Computed values

Meep, on r2SCAN with the gap of HSE06 gives LiPrAsH (P4/nmm) a polarization extinction ratio (PER) of the wire grid at 365 nm of 25.3 dB and a wire-grid transmission for the passed polarisation at 365 nm of 66 %.
HSE gives ordered BeSn0.5Ge0.5Sb2 (I-4) a theoretical minimum vertical gap between the valence and conduction bands of 0.81 eV.
derived from AMSET without the carriers' screening of phonons (r2SCAN's bands fitted to HSE06's, with spin-orbit coupling), and from the phonons' Boltzmann equation (r2SCAN+rVV10) predicts that Mg2GeO4 (magnesium orthogermanate) (Fd-3m) has a figure of merit zT at 300 K and optimal hole doping, with κ_l from first principles of 0.0082.
r²SCAN predicts that intermetallic Er3Cu2Ga3 (Cmcm) (remark: 4f levels left out) has a theoretical E_g of 0.0 eV.
Slack's formula on r2SCAN's elastic constants gives Li3ScBr6 (C2) a lattice thermal conductivity estimated with the Slack equation at 300 K of 1.2 W m-1 K-1.
r²SCAN gives the (001) surface of NdAg8Zn4 (I4/mmm) a surface energy of 1.1 J/m2.
r2SCAN+U predicts that ZnFeSn2O6 (zinc iron tin oxide) (P1) has a bulk modulus B of 161 GPa.
r²SCAN predicts that MgCd2Se3 (Cmc21) has a shear modulus of 16 GPa and an elastic modulus of 42 GPa.
r²SCAN gives the (100) face of ordered Ga0.25Al0.75P (P-43m) a surface energy of 1.4 J/m2.
the Boltzmann equation for a metal (r2SCAN, scaled by Ziman's formula, with PBEsol's spin-orbit correction) predicts that Ta3GeC (Cmcm) has a ρ_ph(77 K) from Ziman's formula (r2SCAN, with any SOC correction) of 7.84 μΩ-cm.
PBEsol+U+V (U and V by linear response) predicts that CaFe3Si4O12 (C2) (element: Fe) has a maximum atomic moment m_max within PBEsol+U+V of 3.49 μ_B.
r2SCAN+rVV10 gives SrAu2SiSe4 (C2221) a formation energy from the elements of -0.8 eV atom⁻¹.
a fit to the RPA's screening (on r2SCAN's bands) gives ordered Rb0.5Na0.5TaO3 (Amm2) a range-separation parameter of 1.37 Å⁻¹.
GGA-PBEsol gives the (10-10) surface of ScHfSn (P63/mmc) a workfunction of 3.6 eV.
r²SCAN predicts that SbSiTe3 (R-3) has a formation energy from the elements of -0.1 eV atom⁻¹.
r2SCAN+U predicts that BaFe(PO4)F2 (P21/c) has a theoretical E_g of 2.5 eV.
GGA-PBEsol predicts that LaRuSi3 (lanthanum ruthenium silicide) (I4mm) has a logarithmic average phonon frequency ω_log of 21.9 meV, a London penetration depth λ_L in the clean limit of 55 nm, a clean-limit coherence length of 1125 nm and a λ⟨ω²⟩ of 287 meV².
r²SCAN gives the (110) face of BeCdSn2As4 (beryllium cadmium tin arsenide) (I-4) a surface energy of 0.7 J/m2.
HSE gives Li4TiO4 (lithium orthotitanate) (Cmcm) a theoretical E_g of 6.5 eV.
r2SCAN with the gap of HSE06, with independent particles predicts that gadolinium zirconate pyrochlore has an extinction coefficient k of the film at 193 nm of 0.40 and an index of refraction of the film at 193 nm of 2.84.
r²SCAN gives WRh2Zn (Fm-3m) (remark: the magnetic order is undecided) a net spin moment of 0.3 Bohr magnetons per atom.
r²SCAN gives YSc(BO3)2 (R-3) a volume of 11 Å³ per atom.
HSE predicts that SrPdTeO6 (P312) has a theoretical minimum vertical gap between the valence and conduction bands of 3.50 eV.
r2SCAN+D4 gives BiAs (bismuth arsenide) (R3m) a net spin moment of 0.0 Bohr magnetons per atom.